DFT results

Ir(111), with a quarter layer of O in fcc hollows (2×2), band of the symmetric C-H stretch of CH2 bonded to C and Ir (one mode per cell) at the reacting site after the step Ru(EtCp)2 → C14H17Ru* + H* (Ru(EtCp)2 dissociates at a C-H bond of an ethyl's CH3), slab model with a cell area of 1.0 nm²
functional: GGA-PBEsol
remark: the product may have lower forms
d_avg of the bonds involved in the stretching mode: 1.105 Å

regular Ga atom (as a self-trapping site) near the interface of amorphous SiO2 on amorphous InGaZnO4, 5.4 Å from interface 1 in a-InGaZnO₄, coordinated by 4 O
functional: HISS
remark: one site in one model; shallow levels aren't counted
thermodynamically stable charge state for all Fermi levels in the gap of amorphous InGaZnO₄: 0.00 e

amorphous InGaZnO_x (In/Ga/Zn molar ratio 1/1/4), O atom (bonded to 1 Ga and 3 Zn; 3.46 Å from the defect) at an O vacancy with one H 4.2 Å away (charge -1; as H on metal; the missing O was bonded to 4 Zn; the metals nearest to the vacant site are Zn at 1.5 Å, Zn at 1.7 Å, In at 2.1 Å, Zn at 2.7 Å and Zn at 3.3 Å)
functional: r²SCAN
remark: such values missed their lab check; a learned potential made the glass; it may ionize in a larger cell; metals trap two of the electrons, and in HSE06 such forms are almost never as stable as charge +1
¹⁷O QCC (C_Q): 2.21 MHz
quadrupolar asymmetry parameter ηQ: 0.62

amorphous InGaZnO_x (In/Ga/Zn molar ratio 1/3/6), O atom (bonded to 2 Ga and 1 Zn; 3.42 Å from the defect) at interstitial H (charge +1; as a hydroxyl; nearest metals Zn at 2.3 Å, Zn at 2.4 Å, Zn at 2.8 Å, Zn at 2.9 Å and In at 2.9 Å)
functional: r²SCAN
remark: such values missed their lab check; a learned potential made the glass
¹⁷O QCC (C_Q): 5.71 MHz
quadrupolar asymmetry parameter ηQ: 0.83

aqueous conversion of [Hg(CH2N5)(OH)(H2O)] (T-shaped, singlet, ligand bound by 1 ring N) to [Hg(CH2N5)(OH)] (linear, singlet, ligand bound by 1 ring N), balanced by liquid water; ligand, in any protonation state: 5-aminotetrazolate
functional: ωB97M-V/SMD//B3LYP-D4 with no outer waters
remark: not checked against measurements
standard Gibbs energy difference (products − reactants) at 25 °C: -4.5 kJ/mol

a single Ge adatom on Fe(100)
functional: RPBE
remark: not checked against measurements
atomic adsorption energy with respect to the isolated atom (negative means binding): -4.448 eV

m-HfO₂, complex formed by Sr incorporated on the Hf sublattice and W incorporated on the Hf sublattice (SrHf–WHf), charge -1, spin 1/2, about C1 symmetry, nucleus: Hf with 7 O at 2.04 to 2.22 Å, 3.39 Å from the atom with the most spin
functional: r2SCAN on HSE06 geometries
Voronoi atomic spin population ρ: 0.007 electrons

clean Mo(110) surface, Si atom (in C2H6NSi; bonded to N, and to 3 Mo of the surface) of reacted SiH3(NMe2) (split into C2H6NSi (on Mo) and 3 × H (on Mo)), at a coverage of 0.89/nm²
functional: PBEsol ΔSCF on r2SCAN+rVV10 geometries
remark: its lab check passed, but had no case like this; other products may be lower
Si 2p3/2 binding energy (referenced to the Fermi level, calibrated to one measured line): 99.27 eV